Crystal & Case & Method & Bond length N-Ga (the shortest at the defect, 64-site cell, one k-point) [Å] \\
\hline
cubic gallium(III) arsenide & (N(As) + V(As)) complex, defect charge +3, Cs point symmetry & PBEsol at r2SCAN's lattice & 1.965 \\